Simulation summary

| Crystal | Space group | System | Functional | Remark | Result |
|---|---|---|---|---|---|
| melilite-type MnSr2Ge2OS6 | - | FM state | r2SCAN | - | net moment 0.42 μB per atom |
| W-Ru-Pt compound W2RuPt9 | P4/mmm, #123 | - | PET-OMat-S (machine-learned potential) | - | shear modulus (Hill average) 80.05 GPa; Young's modulus (Hill average) 217.0 GPa; elastic constant C11 330.0 GPa; elastic constant C12 206.8 GPa; elastic constant C13 215.4 GPa; elastic constant C33 316.8 GPa |
| selenium disulfide | R-3m, #166 | - | LDA | - | computed smallest direct gap 0.948 eV |
| Tm-Mn-Sn compound TmMn2Sn2 | I4/mmm, #139 | - | HSE06 | doubtful: it relaxed to a cell whose proportions differ from the given one's by over 8%; without LO-TO splitting | top optical phonon 191 cm⁻¹ |
| C8H10 | P21/c, #14 | at 1 GPa | SCC-DFTB+LJ (tight binding) | - | computed band gap 5.03 eV |
| Sc6C (scandium carbide) | P-31m, #162 | - | r2SCAN | - | energy of formation -0.20 eV per atom |
| Ga5InAsSb5 | P3m1, #156 | under uniaxial strain of +2.4% in the [0001] direction | HSE06 | - | computed band gap 0.42 eV |
| Nb-Pt-Ag-Pd compound NbPtAg3Pd | P1, #1 | - | r2SCAN-L | doubtful: it includes the strain energy of another functional's geometry | energy of formation -0.06 eV per atom |
| Fe4Ni3 | I4/mmm | - | PBEsol | doubtful: two programs disagree under PBEsol | spin polarisation near the Fermi level -20.97 % |
| W2S | C2/m | - | r2SCAN | - | energy of formation -0.06 eV per atom |
| beta-NaFeO2-type magnesium silicon nitride | - | at 2 GPa | r2SCAN | - | hole mass (harmonic mean over directions) 1.408 m_e; median energy of the optical transitions 9.965 eV |
| C4H4N8O2 | P21/c, #14 | [001] axis strained by +2.4%, remaining dimensions unchanged | r2SCAN+D3(BJ) | - | computed smallest direct gap 2.570 eV |
| HfTi2Te6 (hafnium titanium telluride) | P-31m, #162 | -1.2% isotropic strain within the (0001) plane | r2SCAN+D3(BJ) | - | lattice constant a 6.588 Å; lattice constant c 6.651 Å; density 6.906 g/cm³; mean distance to the nearest neighbour 2.780 Å; shortest distance from Hf to its first shell of neighbours 2.836 Å; longest distance from Hf to its first shell of neighbours 2.836 Å |
| Nb2CoIr | Pmn21 | -4.5% biaxial strain in the (010) plane | PBEsol | - | volume 15.2 Å³ per atom |
| NbRu2CoAl2 | Pmma | - | r2SCAN | - | density of states within about 0.4 eV of the Fermi level 0.303 states/eV per atom; spin polarisation near the Fermi level 5.08 %; largest spin moment on one atom 0.450 μB |
| YCrGa5 | P4/mmm | spins alternating (100) planes | PBEsol | - | net moment 0.00 μB per atom |
| SrCd4Ge3 | P4/mmm | - | MACE-MPA-0 (machine-learned potential) | without LO-TO splitting | top optical phonon 209 cm⁻¹ |
| Hg2InGa4 | C2/m | - | PBEsol | - | energy of formation 0.02 eV per atom |
| Hf-Pt-In compound HfPtIn5 | P4/mmm, #123 | - | r2SCAN | - | elastic constant C33 132.0 GPa; elastic constant C44 17.80 GPa; Poisson's ratio (Hill average) 0.381; longitudinal speed of sound in a polycrystal 3.469 km/s; transverse speed of sound in a polycrystal 1.524 km/s; elastic Debye temperature 182.5 K |
| Mg-Hf-Ni compound MgHfNi4 | F-43m, #216 | -1.2% isotropic strain within the (001) plane | optB86b-vdW | - | density of states within about 0.2 eV of the Fermi level 0.691 states/eV per atom; energy relative to the unstrained cell 2.823 meV/atom; mean in-plane stress, positive in tension -2.923 GPa |
| CdCN2 | R-3m | +2.4% shear strain between [11-20] and [0001] | HSE06 | - | mean distance to the nearest neighbour 1.515 Å; shortest distance from N to its first shell of neighbours 1.226 Å; longest distance from N to its first shell of neighbours 1.226 Å |
| GaAgOS | P21/c, #14 | - | PBEsol | - | mean electron mass 0.29 electron masses |
| Mn-Fe-Ni-Pt compound Mn3Fe6Ni4Pt2 | P-1, #2 | - | PET-OMat-S (machine-learned potential) | without LO-TO splitting | top optical phonon 256 cm⁻¹ |
| Mn2TiS4 (manganese titanium sulfide) | Cm, #8 | +0.8% isotropic strain within the (001) plane | PBEsol+DMFT | - | largest lasting moment of a d shell in the paramagnet 4.354 μB; largest instantaneous moment of a d shell 4.416 μB |